## Cu(dmap) adsorbed on Al-terminated θ-CuAl2(001) precovered with 10.9 O per nm², 1.83 nm² cell, dmap: 1-dimethylamino-2-propoxide
RPBE//rev-vdW-DF2 results
remark: the same calculation in rev-vdW-DF2 missed its lab check on clean surfaces; the surface itself rearranges; the layer rearranges into a lower form than its reference; the clean surface's cell may differ in width; it binds differently on the clean surface
change in adsorption energy relative to the clean surface (positive = weaker binding): 0.01 eV

## HI adsorbed on Mo(110) with an I precoverage of 5.3 nm⁻², lateral cell area: 1.12 nm²
optB88-vdW//rev-vdW-DF2 results
remark: the same calculation in rev-vdW-DF2 missed its lab check on clean surfaces; an adsorbed state may be short-lived
change in adsorption energy relative to the clean surface (positive = weaker binding): 0.36 eV

## SiH3N(CH3)2/Si-terminated NbSi2(10-12) with an I precoverage of 5.2 nm⁻², lateral cell area: 1.53 nm²
r2SCAN+rVV10//rev-vdW-DF2 results
remark: the same calculation in rev-vdW-DF2 missed its lab check on clean surfaces; an adsorbed state may be short-lived; it may split as it lands; it binds differently on the clean surface
change in adsorption energy relative to the clean surface (positive = weaker binding): 1.01 eV

## Ru(acac)2(CO)2 adsorbed on Ru(10-15) precovered with 5.9 CO per nm², 1.69 nm² cell, acac: acetylacetonate
optB88-vdW//rev-vdW-DF2 results
remark: the same calculation in rev-vdW-DF2 missed its lab check on clean surfaces; an adsorbed state may be short-lived; it binds differently on the clean surface
change in adsorption energy relative to the clean surface (positive = weaker binding): 0.68 eV